Task: estimate the LAK on r2SCAN geometries result for an O atom (bonded to 1 In and 3 Zn; 3.68 Å from the defect) at interstitial H (charge -1; as a hydroxyl; nearest metals Ga at 2.3 Å, Ga at 2.5 Å, Zn at 2.8 Å, In at 2.9 Å and In at 3.0 Å) in glassy InGaZnO<sub>4</sub> (remark: such values missed their lab check; a learned potential made the glass; it may ionize in a larger cell; metals trap two of the electrons, and in HSE06 such forms are almost never as stable as charge +1; includes a lasting rearrangement of the glass).
Answer: electric quadrupole coupling constant C_Q of the O-17 nucleus 1.79 MHz